Computed values

MnPdSb4 (P2/m), spins up-down-up-down by PBEsol => density of states N(E) averaged over approximately E_F ± 0.4 eV 0.496 states/eV per atom, largest atomic spin magnetic moment 1.519 μB